{"formula": "trigonal In4NP2Sb", "sg": "P3m1", "xc": "r²SCAN+rVV10", "remark": "doubtful: it includes the strain energy of another functional's geometry", "heat of formation [eV/atom]": -0.1}
{"formula": "rhombohedral Be3CdMg3S7", "sg": "R3m", "xc": "PET-OMAD-S (machine-learned potential)", "heat of formation [eV/atom]": -1.1}
{"formula": "orthorhombic K4F3Br", "sg": "Pmmm", "xc": "vdW-DF-cx", "heat of formation [eV/atom]": -2.7}
{"formula": "hexagonal Mo2Ga2C", "sg": "P63/mmc", "xc": "DFT (PBEsol)", "heat of formation [eV/atom]": -0.2}
{"formula": "monoclinic ZrVSe4", "sg": "P2/m", "xc": "vdW-DF", "remark": "doubtful: it includes the strain energy of another functional's geometry", "heat of formation [eV/atom]": -1.0}
{"formula": "orthorhombic CaAlCuS3", "sg": "Cmcm", "xc": "BEEF-vdW", "heat of formation [eV/atom]": -1.1}
{"formula": "C18H10F2N2Se4", "sg": "P-1", "xc": "r²SCAN-L", "remark": "doubtful: it includes the strain energy of another functional's geometry", "heat of formation [eV/atom]": -0.1}
{"formula": "orthorhombic ScPtCoCu", "sg": "Pmmm", "xc": "rMS-RPBEl", "heat of formation [eV/atom]": -0.5}
{"formula": "monoclinic Ca2HgO2Br2", "sg": "C2/m", "xc": "MS2", "remark": "doubtful: it includes the strain energy of another functional's geometry", "heat of formation [eV/atom]": -2.0}
{"formula": "Ta5CoSi2", "sg": "P-4m2", "xc": "r2SCAN meta-GGA", "heat of formation [eV/atom]": -0.2}
{"formula": "cubic Tl2NaSmCl6", "sg": "Fm-3m", "xc": "r2SCAN meta-GGA", "heat of formation [eV/atom]": -1.8}
{"formula": "orthorhombic Cs2Ag2ZrSe4", "sg": "C222", "xc": "r2SCAN meta-GGA", "heat of formation [eV/atom]": -1.2}
{"formula": "Ru2CoAl3", "sg": "P4/mmm", "xc": "MACE-MPA-0 (machine-learned potential)", "heat of formation [eV/atom]": -0.6}
{"formula": "monoclinic Sn2GeCuSe4", "sg": "Pm", "xc": "r²SCAN+rVV10", "heat of formation [eV/atom]": -0.3}
{"formula": "rhombohedral CrWO3", "sg": "R-3c", "xc": "DFT-LDA", "remark": "doubtful: it includes the strain energy of another functional's geometry", "heat of formation [eV/atom]": -1.8}
{"formula": "tetragonal Sc2In3Al2N7", "sg": "I4mm", "xc": "PET-OMat-S (machine-learned potential)", "heat of formation [eV/atom]": -0.7}
{"formula": "Ce2O2Cl5", "sg": "Cmmm", "xc": "MACE-MPA-0 (machine-learned potential)", "heat of formation [eV/atom]": -2.3}
{"formula": "tetragonal MgLa2Cu3Al4", "sg": "P-4m2", "xc": "r2SCAN meta-GGA", "heat of formation [eV/atom]": -0.4}
{"formula": "monoclinic Al5InNP3As2", "sg": "Pm", "xc": "PET-OMAD-S (machine-learned potential)", "heat of formation [eV/atom]": -0.4}
{"formula": "rhombohedral Co2AgSi4", "sg": "R-3m", "xc": "LAK", "remark": "doubtful: it includes the strain energy of another functional's geometry", "heat of formation [eV/atom]": 0.0}
{"formula": "tetragonal W2Ir6SiGe3", "sg": "I4mm", "xc": "DFT-LDA", "remark": "doubtful: it includes the strain energy of another functional's geometry", "heat of formation [eV/atom]": -0.2}
{"formula": "orthorhombic ZnTi2O4", "sg": "Cmcm", "xc": "SevenNet-0 (machine-learned potential)", "heat of formation [eV/atom]": -2.4}
{"formula": "tetragonal ScZnIn2", "sg": "P4/mmm", "xc": "vdW-DF", "remark": "doubtful: it includes the strain energy of another functional's geometry", "heat of formation [eV/atom]": -0.2}
{"formula": "hexagonal Zr3PtPdNiGa3", "sg": "P-62m", "xc": "TM", "remark": "doubtful: it includes the strain energy of another functional's geometry", "heat of formation [eV/atom]": -0.8}